First-principles data

Compound  Case  Method  Remark  Result
InGaZnO4 (R3m) with Re on 11.1% of the In sites (1.4×10²¹ cm⁻³)  crystal with Ga and Zn in separate layers, periodic array of neutral dopants, at the undoped r2SCAN lattice, no spin-orbit coupling  LAK on r2SCAN geometries  not checked against measurements  magnetic moment per dopant 2.99 μB; magnetic moment on Re 2.49 μB; magnetic moment on Re's neighbors 0.14 μB
CdTe (F-43m) with In replacing 6.25% of the Cd atoms (9.0×10²⁰ cm⁻³)  ordered doping with neutral centers, lattice parameters constrained to undoped r2SCAN+rVV10 values, excluding spin-orbit coupling  LAK on r2SCAN geometries  not checked against measurements; its carriers are neither clearly free nor bound  magnetic moment per dopant 0.92 μB; magnetic moment on In 0.21 μB; magnetic moment on In's neighbors 0.37 μB
InGaZnO4 (R3m) with W on 6.25% of the Zn sites (7.7×10²⁰ cm⁻³)  crystal with Ga and Zn in separate layers, periodic array of neutral dopants, at the undoped r2SCAN lattice, site symmetry 3m, no spin-orbit coupling  DFT (r2SCAN)  not checked against measurements  magnetic moment per dopant 2.04 μB; magnetic moment on W 1.49 μB; magnetic moment on W's neighbors 0.13 μB
hexagonal SiC (4H, P6₃mc) containing 3.8×10²⁰ N atoms/cm³ in place of 0.781% of the Si atoms  dopants: neutral and periodic, site: quasi-cubic, neighbors: 4 C, lattice: undoped r2SCAN, site symmetry: m, SOC: off  TASK on r2SCAN geometries  not checked against measurements; another form is close in energy, and other methods may prefer it  magnetic moment per dopant 1 μB; magnetic moment on N 0.26 μB; magnetic moment on N's neighbors 0.27 μB
hexagonal SiC (4H, P6₃mc) containing 7.6×10²⁰ Cd atoms/cm³ in place of 1.56% of the C atoms  neutral dopant in a periodic supercell, hexagonal site with 4 Si neighbors, undoped r2SCAN lattice parameters, 3m site symmetry, without SOC  TASK on r2SCAN geometries  not checked against measurements  magnetic moment per dopant 2 μB; magnetic moment on Cd 0.43 μB; magnetic moment on Cd's neighbors 0.46 μB
HfS2 in space group P-3m1 doped to 3.1×10²⁰ cm⁻³ with As on the S sublattice (1.04% of sites)  bulk layered material, ordered neutral dopants, lattice constants fixed at pristine r2SCAN+rVV10 values, SOC neglected  TASK on r2SCAN+rVV10 geometries  not checked against measurements  magnetic moment per dopant 1 μB; magnetic moment on As 0.33 μB; magnetic moment on As's neighbors 0.04 μB
2H polytype of WSe2 (P63/mmc) with antimony replacing 6.25% of the selenium (2.0×10²¹ dopant atoms per cm³)  bulk layered material, ordered neutral dopants, lattice constants fixed at pristine r2SCAN+rVV10 values, SOC neglected  r2SCAN on r2SCAN+rVV10 geometries  not checked against measurements  magnetic moment per dopant 0.64 μB; magnetic moment on Sb 0.10 μB; magnetic moment on Sb's neighbors 0.21 μB
InAlP2:C (P-4m2, [C] = 6.8×10²⁰ cm⁻³, 6.25% of Al sites)  ordered alloy, periodic neutral dopants, undoped r2SCAN lattice, site symmetry m, no SOC  TASK on r2SCAN geometries  not checked against measurements; another form is close in energy, and other methods may prefer it  magnetic moment per dopant 1 μB; magnetic moment on C 0.38 μB; magnetic moment on C's neighbors 0.01 μB
InAlP2 (P-4m2) at a substitutional C doping level of 1.4×10²¹/cm³ (12.5% of In positions)  ordered alloy, periodic neutral dopants, undoped r2SCAN lattice, site symmetry m, no SOC  HSE06 on r2SCAN geometries  not checked against measurements; another form is close in energy, and other methods may prefer it  magnetic moment per dopant 1 μB; magnetic moment on C 0.35 μB; magnetic moment on C's neighbors 0.05 μB
F-43m phase of AlP with O-for-P substitution at 6.25% of the P positions (doping level 1.5×10²¹ cm⁻³)  periodic doping, neutral charge state, lattice vectors held at pristine r2SCAN values, 3m symmetry at the dopant, SOC off  TASK on r2SCAN geometries  not checked against measurements  magnetic moment per dopant 1 μB; magnetic moment on O 0.05 μB; magnetic moment on O's neighbors 0.22 μB
AlP (F-43m) with O replacing 1.56% of the P atoms (3.8×10²⁰ cm⁻³)  periodic doping, neutral charge state, lattice vectors held at pristine r2SCAN values, 3m symmetry at the dopant, SOC off  TASK on r2SCAN geometries  not checked against measurements  magnetic moment per dopant 1 μB; magnetic moment on O 0.04 μB; magnetic moment on O's neighbors 0.22 μB
MgZnO2 (Pmc2₁) with 3.12% Nb on the Zn site, 6.6×10²⁰ Nb atoms/cm³  chemically ordered alloy, periodic neutral impurities, r2SCAN lattice of the undoped host, spin-orbit coupling neglected  TASK on r2SCAN geometries  not checked against measurements  magnetic moment per dopant 2.02 μB; magnetic moment on Nb 1.58 μB; magnetic moment on Nb's neighbors 0.01 μB